{"formula": "AgPRuSr", "sg": "P4/nmm", "xc": "r²SCAN", "unsigned quadrupole coupling constant (QCC) of Ru [MHz]": 68.9, "highest nuclear quadrupole resonance frequency of ruthenium [MHz]": 20.7, "EFG Vzz (Ag) [×10²¹ V/m²]": 12.4, "asymmetry parameter of the electric field gradient at Ag": 0.00, "EFG Vzz (P) [×10²¹ V/m²]": -1.49, "asymmetry parameter of the electric field gradient at P": 0.00}
{"formula": "Al2Ga2LaMg", "sg": "P-3m1", "xc": "r²SCAN", "unsigned quadrupole coupling constant (QCC) of Mg [MHz]": 2.06, "highest nuclear quadrupole resonance frequency of magnesium [MHz]": 0.617, "EFG Vzz (Ga) [×10²¹ V/m²]": 2.04, "asymmetry parameter of the electric field gradient at Ga": 0.00, "unsigned quadrupole coupling constant (QCC) of Ga [MHz]": 8.44, "highest nuclear quadrupole resonance frequency of gallium [MHz]": 4.22}
{"formula": "B12CaSc", "sg": "P4/mmm", "xc": "r²SCAN", "unsigned quadrupole coupling constant (QCC) of Sc [MHz]": 0.243, "highest nuclear quadrupole resonance frequency of scandium [MHz]": 0.052}
{"formula": "Cs2AgNbS4", "sg": "Fddd", "xc": "r²SCAN+rVV10", "unsigned quadrupole coupling constant (QCC) of S [MHz]": 7.52, "highest nuclear quadrupole resonance frequency of sulfur [MHz]": 3.90}
{"formula": "C3H6Br2Cu2N6", "sg": "P2_1/m", "xc": "r²SCAN+rVV10", "unsigned quadrupole coupling constant (QCC) of Br [MHz]": 97.4, "highest nuclear quadrupole resonance frequency of bromine [MHz]": 53.3}
{"formula": "CoCrFeGe", "sg": "Imm2", "xc": "r²SCAN", "unsigned quadrupole coupling constant (QCC) of Ge [MHz]": 6.37, "highest nuclear quadrupole resonance frequency of germanium [MHz]": 0.994}
{"formula": "CGaHfNb", "sg": "P-3m1", "xc": "r²SCAN", "unsigned quadrupole coupling constant (QCC) of Nb [MHz]": 3.23, "highest nuclear quadrupole resonance frequency of niobium [MHz]": 0.539, "EFG Vzz (Ga) [×10²¹ V/m²]": -15.2, "asymmetry parameter of the electric field gradient at Ga": 0.00, "unsigned quadrupole coupling constant (QCC) of Ga [MHz]": 63.0, "highest nuclear quadrupole resonance frequency of gallium [MHz]": 31.5}
{"formula": "Cs4KLiFe2F12", "sg": "R-3m", "xc": "r²SCAN+U", "unsigned quadrupole coupling constant (QCC) of Li [MHz]": 0.092, "highest nuclear quadrupole resonance frequency of lithium [MHz]": 0.046, "EFG Vzz (Fe) [×10²¹ V/m²]": -0.70, "asymmetry parameter of the electric field gradient at Fe": 0.00}
{"formula": "Ca2Ge2Mn2N", "sg": "C2/m", "xc": "r²SCAN", "unsigned quadrupole coupling constant (QCC) of Mn [MHz]": 47.8, "highest nuclear quadrupole resonance frequency of manganese [MHz]": 13.0, "EFG Vzz (Ge) [×10²¹ V/m²]": 8.01, "asymmetry parameter of the electric field gradient at Ge": 0.45, "unsigned quadrupole coupling constant (QCC) of Ge [MHz]": 37.9, "highest nuclear quadrupole resonance frequency of germanium [MHz]": 6.22}
{"formula": "Bi2K2SrZn", "sg": "Pmc2_1", "xc": "r²SCAN+rVV10", "unsigned quadrupole coupling constant (QCC) of Zn [MHz]": 6.07, "highest nuclear quadrupole resonance frequency of zinc [MHz]": 1.65}
{"formula": "potassium binoxalate", "sg": "P2_1/c", "xc": "r²SCAN+rVV10", "unsigned quadrupole coupling constant (QCC) of H [MHz]": 0.097, "highest nuclear quadrupole resonance frequency of hydrogen [MHz]": 0.078}
{"formula": "ScTiCu4ZnGa", "sg": "P4/mmm", "xc": "r²SCAN", "unsigned quadrupole coupling constant (QCC) of Ti [MHz]": 6.97, "highest nuclear quadrupole resonance frequency of titanium [MHz]": 1.49, "EFG Vzz (Cu) [×10²¹ V/m²]": -0.80, "asymmetry parameter of the electric field gradient at Cu": 0.76, "unsigned quadrupole coupling constant (QCC) of Cu [MHz]": 4.25, "highest nuclear quadrupole resonance frequency of copper [MHz]": 2.32}
{"formula": "C18H26CuN4O4S2", "sg": "P-1", "xc": "r²SCAN+rVV10", "unsigned quadrupole coupling constant (QCC) of S [MHz]": 1.62, "highest nuclear quadrupole resonance frequency of sulfur [MHz]": 0.858}
{"formula": "MnN3Zr2", "sg": "Immm", "xc": "r²SCAN", "unsigned quadrupole coupling constant (QCC) of Zr [MHz]": 22.4, "highest nuclear quadrupole resonance frequency of zirconium [MHz]": 6.69}
{"formula": "C6Cl2N2S2Se2", "sg": "P2_1/c", "xc": "r²SCAN+rVV10", "unsigned quadrupole coupling constant (QCC) of Cl [MHz]": 70.2, "highest nuclear quadrupole resonance frequency of chlorine [MHz]": 35.2}
{"formula": "MgPd6Zn", "sg": "P4/mmm", "xc": "r²SCAN", "unsigned quadrupole coupling constant (QCC) of Zn [MHz]": 0.491, "highest nuclear quadrupole resonance frequency of zinc [MHz]": 0.147}
{"formula": "CsH2O8P2Sc", "sg": "P2_1/c", "xc": "r²SCAN", "unsigned quadrupole coupling constant (QCC) of Sc [MHz]": 6.09, "highest nuclear quadrupole resonance frequency of scandium [MHz]": 1.18}
{"formula": "Pd5AlI2", "sg": "I4/mmm", "xc": "r²SCAN+rVV10", "unsigned quadrupole coupling constant (QCC) of I [MHz]": 364, "highest nuclear quadrupole resonance frequency of iodine [MHz]": 109}
{"formula": "Ag2SbSe4Sn", "sg": "I4/mmm", "xc": "r²SCAN+rVV10", "unsigned quadrupole coupling constant (QCC) of Sb [MHz]": 32.5, "highest nuclear quadrupole resonance frequency of antimony [MHz]": 9.76}
{"formula": "BaCeCuS2Se", "sg": "Cmcm", "xc": "r²SCAN+rVV10", "unsigned quadrupole coupling constant (QCC) of Cu [MHz]": 12.0, "highest nuclear quadrupole resonance frequency of copper [MHz]": 6.28, "EFG Vzz (Se) [×10²¹ V/m²]": -10.5, "asymmetry parameter of the electric field gradient at Se": 0.84, "EFG Vzz (S) [×10²¹ V/m²]": 5.26, "asymmetry parameter of the electric field gradient at S": 0.01}
{"formula": "InMgZr4", "sg": "Cmmm", "xc": "r²SCAN", "unsigned quadrupole coupling constant (QCC) of In [MHz]": 176, "highest nuclear quadrupole resonance frequency of indium [MHz]": 29.4}
{"formula": "CaMg5(CO3)(PO4)3(OH)", "sg": "P-1", "xc": "r²SCAN+rVV10", "unsigned quadrupole coupling constant (QCC) of H [MHz]": 0.281, "highest nuclear quadrupole resonance frequency of hydrogen [MHz]": 0.212, "EFG Vzz (C) [×10²¹ V/m²]": 3.23, "asymmetry parameter of the electric field gradient at C": 0.06}
{"formula": "CHfSeZr", "sg": "P6_3mc", "xc": "r²SCAN", "unsigned quadrupole coupling constant (QCC) of Zr [MHz]": 7.18, "highest nuclear quadrupole resonance frequency of zirconium [MHz]": 2.16, "EFG Vzz (C) [×10²¹ V/m²]": 0.28, "asymmetry parameter of the electric field gradient at C": 0.00, "EFG Vzz (Se) [×10²¹ V/m²]": 7.98, "asymmetry parameter of the electric field gradient at Se": 0.00}
{"formula": "C2H3F2NO", "sg": "P21/c", "xc": "r²SCAN+rVV10", "unsigned quadrupole coupling constant (QCC) of N [MHz]": 2.80, "highest nuclear quadrupole resonance frequency of nitrogen [MHz]": 2.34}
{"formula": "AsInO3", "sg": "R3m", "xc": "r²SCAN", "unsigned quadrupole coupling constant (QCC) of As [MHz]": 211, "highest nuclear quadrupole resonance frequency of arsenic [MHz]": 106, "EFG Vzz (O) [×10²¹ V/m²]": -10.0, "asymmetry parameter of the electric field gradient at O": 0.65, "unsigned quadrupole coupling constant (QCC) of O [MHz]": 6.19, "highest nuclear quadrupole resonance frequency of oxygen [MHz]": 1.74}
{"formula": "BiO6PtSc", "sg": "P4_2nm", "xc": "r²SCAN", "unsigned quadrupole coupling constant (QCC) of Sc [MHz]": 12.8, "highest nuclear quadrupole resonance frequency of scandium [MHz]": 2.55}
{"formula": "aluminium oxychloride", "sg": "Pca2_1", "xc": "r²SCAN+rVV10", "unsigned quadrupole coupling constant (QCC) of O [MHz]": 3.52, "highest nuclear quadrupole resonance frequency of oxygen [MHz]": 1.05, "EFG Vzz (Cl) [×10²¹ V/m²]": 12.1, "asymmetry parameter of the electric field gradient at Cl": 0.18, "unsigned quadrupole coupling constant (QCC) of Cl [MHz]": 23.9, "highest nuclear quadrupole resonance frequency of chlorine [MHz]": 12.0}
{"formula": "Al(NO3)(SeO4)·7H2O", "sg": "P-1", "xc": "r²SCAN+rVV10", "unsigned quadrupole coupling constant (QCC) of Al [MHz]": 1.30, "highest nuclear quadrupole resonance frequency of aluminum [MHz]": 0.357, "EFG Vzz (Se) [×10²¹ V/m²]": 0.52, "asymmetry parameter of the electric field gradient at Se": 0.49}
{"formula": "K2Sc2SnS6", "sg": "C2/m", "xc": "r²SCAN+rVV10", "unsigned quadrupole coupling constant (QCC) of Sc [MHz]": 2.23, "highest nuclear quadrupole resonance frequency of scandium [MHz]": 0.478, "EFG Vzz (Sn) [×10²¹ V/m²]": -2.58, "asymmetry parameter of the electric field gradient at Sn": 0.32}
{"formula": "ordered Sr0.5Ca0.5Pd2Ge", "sg": "P-6m2", "xc": "r²SCAN", "unsigned quadrupole coupling constant (QCC) of Ca [MHz]": 2.58, "highest nuclear quadrupole resonance frequency of calcium [MHz]": 0.553, "EFG Vzz (Ge) [×10²¹ V/m²]": 10.0, "asymmetry parameter of the electric field gradient at Ge": 0.00, "unsigned quadrupole coupling constant (QCC) of Ge [MHz]": 47.4, "highest nuclear quadrupole resonance frequency of germanium [MHz]": 7.90}
{"formula": "2H-strontium nickelate", "xc": "r²SCAN+U", "unsigned quadrupole coupling constant (QCC) of Ni [MHz]": 5.68, "highest nuclear quadrupole resonance frequency of nickel [MHz]": 2.84, "EFG Vzz (O) [×10²¹ V/m²]": -13.0, "asymmetry parameter of the electric field gradient at O": 0.06, "unsigned quadrupole coupling constant (QCC) of O [MHz]": 8.06, "highest nuclear quadrupole resonance frequency of oxygen [MHz]": 2.42}
{"formula": "AuLi4NaO4", "sg": "C2/m", "xc": "r²SCAN", "unsigned quadrupole coupling constant (QCC) of O [MHz]": 8.93, "highest nuclear quadrupole resonance frequency of oxygen [MHz]": 2.66}